DFT results

WC gives NZr [P63/mmc] (remark: doubtful: it includes the strain energy of another functional's geometry) a formation energy of -1.9 eV per atom. Measurements on NZr (Fm-3m) find a formation enthalpy of -87 kcal/mol, or -1.89 eV/atom (298 K).
DFT-LDA gives GaInO3 [R32] (remark: doubtful: it includes the strain energy of another functional's geometry) a formation energy of -2.0 eV per atom.